Formula  System  Method  Remark  E_TS − E_IS, with the reactants adsorbed separately as the initial state [eV]
the reaction Ir(C2H4)2(acac)* + O* → Ir(CH3C(O)CC(CH3)O)(C2H4)2* + OH* on Ir(211) precovered with 7.7 O per nm²  1.82 nm² cell, acac: acetylacetonate  RPBE//rev-vdW-DF2  the barrier may be too high, as the path starts above the reactants' lowest state  3.50